We ran r2SCAN on AgAl₃As₂Te₂ in P4̄m2 (+1.6% (100) biaxial strain) (remark: doubtful) and found that its average high-frequency dielectric constant is 8.060 and its directionally averaged long-wavelength refractive index is 2.839. When Zn₂SnSe₄ in I4̄ is calculated with PBEsol (remark: doubtful), the average high-frequency dielectric constant is 8.956 and the directionally averaged long-wavelength refractive index is 2.993. We ran SOGGA11 on Rb₂HgSe₂ in I4/mmm (in the K₂HgSe₂ lattice) and found that its average high-frequency dielectric constant is 3.336 and its directionally averaged long-wavelength refractive index is 1.826. When Cd₂Sn₃O₈ in C2/m is calculated with r2SCAN+D3(BJ), the average high-frequency dielectric constant is 3.968 and the directionally averaged long-wavelength refractive index is 1.992. When tin dioxide in C2/m is calculated with SOGGA11, the average high-frequency dielectric constant is 3.486 and the directionally averaged long-wavelength refractive index is 1.867. Experimentally, SnO2 (P42/mnm) has a refractive index of 2 (mean index). Experimentally, SnO2 (rutile, P42/mnm) has an electronic permittivity of 3.92 (low temperature). When Tl₄AgBr₃I₂ in C2/m (in the Tl₄InBr₃I₂ lattice) is calculated with PBEsol, the average high-frequency dielectric constant is 5.518 and the directionally averaged long-wavelength refractive index is 2.349. When KNa₂VO₈ in I4̄2m is calculated with PBEsol, the average high-frequency dielectric constant is 3.128 and the directionally averaged long-wavelength refractive index is 1.769. When BaSrIn4O8 in P-31m is calculated with EV93, the average high-frequency dielectric constant is 3.726 and the directionally averaged long-wavelength refractive index is 1.930.